With LDA on PBEsol geometries, we obtain for a-Ru₃₆Ta₂₄N₄₀ (quenched from the melt) (remark: its elements have begun to separate, so it may depend on the cell's size; a learned potential made the glass) a density of states at the Fermi level of 0.49 states/(eV atom).
With RPBE on rescaled r²SCAN geometries, we obtain for a free-standing 0.76 nm thick (111) film of OsSi (space group Pm-3m) (9 atomic layers, both faces Si-terminated) a density of states at the Fermi level of 0.480 states/(eV atom).
Calculations on randomly placed Mo atoms on Ni sites in NiSi (space group Pnma) (12.0 per 100 lattice sites, or 24% of the Ni sites) with PBEsol (remark: a cell changed shape, which a film might not allow) yield a density of states at the Fermi level of 0.41 states/(eV atom).
With PBEsol, we obtain for randomly distributed substitutional Ir on Ta sites in tantalum metal (space group #229) (defect-to-lattice-site ratio 3.0:100) a density of states at the Fermi level of 1.1 states/(eV atom).